According to optB88-vdW//r²SCAN+rVV10, the reaction Mo(CO)6 → Mo(CO)5* + CO at a full inhibitor layer of butylphosphonic acid (bound by BuPO3H2 + OH* → PC4H10O3* + H2O; 3.4 per nm²) on amorphous SiO2 with 4.1 OH per nm² (1.45 nm² cell) (remark: not checked against measurements; from a constrained structure, not a true saddle; one patch of a glass that a learned potential made; the slab has a lower form) has an E_TS relative to the separated reactants of 1.47 eV, a barrier height measured from the adsorbed state of 2.49 eV and a ΔE_TS, inhibited minus uninhibited surface, each at its best site of 1.33 eV.

According to optB88-vdW//r²SCAN+rVV10, the reaction HfCp(OMe)3 → C8H13HfO3* + H* (by C-H scission; HfCp(OMe)3 = (cyclopentadienyl)trimethoxohafnium) at a full inhibitor layer of aniline (bound by aniline → C6H6N* + ½ H2; 1.9 per nm²), less one molecule per cell, on clean Ru(0001) (1.57 nm² periodic slab model) (remark: not checked against measurements) has an E_TS relative to the separated reactants of -1.01 eV, a barrier height measured from the adsorbed state of 0.53 eV, a ΔE_TS, inhibited minus uninhibited surface, each at its best site of 0.80 eV and an energy of the adsorbed products relative to the separated reactants of -2.07 eV.